First-principles data

LiAg3 (P6_3/mmc) (+3% (0001) biaxial strain) was studied in DFT (PBE), where its average volume per atom equals 17.8 Å^3/atom.